DFT results

Formula	Space group	System	Method	Lowest optical phonon at the zone centre (negative if imaginary) [cm⁻¹]
NbS$_2$	-	2D form	r²SCAN	202.7
W$_3$Ir	#223	-	MACE-MPA-0 (machine-learned potential)	-39.64
In$_3$AlSb$_2$As$_2$	#156	-	GGA-PBEsol	28.16
BaFe$_2$Ga$_5$	#71	-	SevenNet-0 (machine-learned potential)	14.64
AgInTe$_2$	#156	-	LDA	23.29
HfSiC2	R3m	-	SevenNet-0 (machine-learned potential)	24.27
Cs$_3$K$_2$AgSb$_2$	#166	-	GGA-PBEsol	34.89
NbWCo10	P312	-	SevenNet-0 (machine-learned potential)	76.31
UNi$_4$Al	#216	+3% isotropic strain within the (001) plane	GGA-PBEsol	-53.42
C9H9ClO3	P21	at 0.5 GPa	rVV10	22.57
Pt$_2$GaS$_3$	#8	-	MACE-MPA-0 (machine-learned potential)	48.87
In$_5$As$_4$Sb	#166	-	PET-OMAD-S (machine-learned potential)	40.11